Calculations on C₂₂H₂₄O₈ in P-1 with r²SCAN+rVV10 shifted to the HSE06 gap yield a 589 nm refractive index along an indicatrix axis inclined at 43° to b of 1.55, a n (λ = 589 nm, E at 40° to a) of 1.85 and a n (λ = 589 nm, E at 34° to c) of 1.88.

Calculations on TlMgVBr6 in C2 with r²SCAN+U+rVV10 shifted to the HSE06 gap yield a n (λ = 589 nm, E at 32° to a) of 2.09, a n (E ∥ b, λ = 589 nm) of 2.13 and a n (λ = 589 nm, E at 33° to c) of 2.24.